| Crystal | Symmetry | System | Method | Remark | Result |
|---|---|---|---|---|---|
| BaCaO2 (barium calcium oxide) | Pnma | O-site vacancy (VO), 4c site (0.16, 0.25, 0.75) | r2SCAN with HSE06 band edges | further charges may be stable | free-to-bound emission linewidth at 300 K (hole capture in charge state +1) 0.52 eV |
| KAuS5 (potassium gold sulfide) | Ibam | P atom occupying a S lattice site (PS), 16k site at (0.21, 0.18, 0.11), growth conditions most favorable to the defect | r2SCAN with HSE06 band edges | - | formation energy at the VBM for charge state +1 1.48 eV; formation energy at the VBM for charge state 0 2.30 eV; formation energy at the VBM for charge state -1 3.87 eV |
| Sr(SCN)2 | C2/c | H interstitial (H(i)) | r2SCAN with HSE06 band edges | - | (+/0) level relative to the valence band maximum 2.30 eV; (+/0) level's depth below the conduction band minimum 2.71 eV; (0/-) level relative to the valence band maximum 2.58 eV; (0/-) level's depth below the conduction band minimum 2.43 eV |
| LaCu2In | Fm-3m | (111) surface, ending in La over Cu | DFT-r2SCAN | - | workfunction 2.07 eV |
| SnPO3F | P2_1/c | In atom occupying a Sn lattice site (InSn), under the most favorable growth conditions for the defect | r2SCAN+rVV10 with HSE06 band edges | - | formation energy at the VBM for charge state +1 -0.09 eV; formation energy at the VBM for charge state 0 1.28 eV; formation energy at the VBM for charge state -1 3.18 eV |
| CuAuSe4 | P21/m | interstitial H | DFT-HSE06 | - | (+/0) level relative to the valence band maximum 0.47 eV; (+/0) level's depth below the conduction band minimum 0.02 eV |
| CrN (chromium nitride) | Immm | (011) surface, a half layer of N termination above Cr | DFT-r2SCAN | - | sphere-integrated magnetisation of the outermost chromium atoms 1.99 μ_B |
| Sr2LaGaO5 (strontium lanthanum gallium oxide) | Fmmm | Sr-site vacancy (VSr), Wyckoff position 8f (0.25, 0.25, 0.25) | DD-RSH-CAM | - | (0/-) level relative to the valence band maximum 1.20 eV; (0/-) level's depth below the conduction band minimum 5.10 eV; (-/2-) level relative to the valence band maximum 1.96 eV; (-/2-) level's depth below the conduction band minimum 4.34 eV |
| TiAs2O7 | C2/c | As on Ti's site, in the growth that favours it most | r2SCAN with HSE06 band edges | further charges may be stable | formation energy (EF = Eg/2) 0.27 eV |
| LaCuOS | P4/nmm | neutral Cu vacancy, Cu-rich | DFT-r2SCAN | - | E_form 0.19 eV |
| Cs3Tl2Cl9 (cesium thallium chloride) | R-3c | (01-12) surface, a half layer of CsCl termination above 2 Cl, from the bulk band edges | r2SCAN+rVV10 | - | electron affinity (EA) 4.74 eV |
| (100)-oriented SrCu(OH)4·H2O surface | P2/c | H termination above H and O, from the bulk band edges | DFT-r2SCAN | - | electron affinity (EA) 2.83 eV |